{"formula": "orthorhombic BaMo2O4", "sg": "Imma, no. 74", "xc": "DFT (LDA)", "calculated energy gap [eV]": 0.00}